First-principles data

Q: What does HSE06 give for Hf-site Cu (CuHf) in baddeleyite-type HfO₂ (charge 0, spin 1/2, about C1 symmetry, nucleus: O with 3 Hf at 2.07 to 2.15 Å, 2.66 Å from the atom with the most spin) (remark: a lower, rearranged state exists)?
A: The l = 1 component of the spin population in the atom's PAW sphere is 0.024 electrons.

Q: What does r2SCAN+rVV10//PBE0-D3(BJ) give for the gas-phase reaction Al(CH3CH(CH2)CH3)Cl2 → AlCl2 + CH3CH(CH2)CH3 (remark: not checked against measurements)?
A: The molar enthalpy of reaction at 298 K is 305.0 kJ mol⁻¹.

Q: What does r2SCAN+rVV10//rev-vdW-DF2 give for an adlayer of atomic Br on Mo(321) (1.11 nm² cell)?
A: The ΔEf per adsorbate at 0.9 nm^-2 vs. Br₂(g), mean is -3.31 eV, the ΔEf per adsorbate at 2.7 nm^-2 vs. Br₂(g), mean is -3.37 eV, the ΔEf per adsorbate at 4.5 nm^-2 vs. Br₂(g), mean is -3.19 eV, the ΔEf per adsorbate at 5.4 nm^-2 vs. Br₂(g), mean is -3.14 eV, the ΔEf per adsorbate at 6.3 nm^-2 vs. Br₂(g), mean is -3.04 eV and the ΔEf per adsorbate at 7.2 nm^-2 vs. Br₂(g), mean is -2.94 eV.

Q: What does CCSD(T) with measured sublimation enthalpies and rev-vdW-DF2's formation energy of the solid give for the reaction TiF₄(g) + 4 SiH₄(g) → TiSi₂(s) + 2 SiF₂(g) + 8 H₂(g)?
A: The reaction enthalpy at 298 K is 0.62 eV.

Task: estimate the HSE06 result for In-site Sn (SnIn) in rhombohedral ZnInGaO₄ (R3m) (ordered host, defect in charge state +1).
Answer: smallest eigenvalue of the on-site force-constant matrix of Sn 17.2 eV/Å², intermediate principal value of the onsite force-constant tensor Φii of the tin atom 27.7 eV/Å² and maximum principal value of the onsite force-constant tensor Φii of the tin atom 27.7 eV/Å²

Task: estimate the RPBE//r2SCAN+rVV10 result for a neutral In atom on Ga's site in clean GaN(0001)-2×2 with Ga adatoms, strained by −3.0% in its plane (0.99 nm² cell) (remark: r2SCAN+rVV10 missed its lab check).
Answer: segregation energy from the fifth atomic layer to an adatom's place (negative if favourable) -1.83 eV, segregation energy from the fifth atomic layer to the top atomic layer (a site that bears an adatom) (negative if favourable) -0.94 eV, segregation energy from the fifth atomic layer to the top atomic layer (a threefold site) (negative if favourable) -0.79 eV and segregation energy, E(atomic layer 3) − E(atomic layer 5) -0.07 eV

Q: What does r2SCAN-D4//ωB97X-D3(BJ) give for the gas-phase dissociative ionization e⁻ + ZrF(NMe2) → ZrF⁺ + NMe2 + 2 e⁻ (remark: not checked against measurements; a ground state's spin is unsure)?
A: The thermochemical threshold at 0 K is 10.49 eV.

Experimentally, Pt (Fm-3m) has a mean surface energy of 2.28 J/m² (polycrystal).
Task: estimate the RPBE on rescaled PBEsol geometries result for a (111)-oriented cubic Pt surface (Fm-3m) (unreconstructed surface) (remark: not checked against measurements).
Answer: surface energy per unit area 1.3 J/m²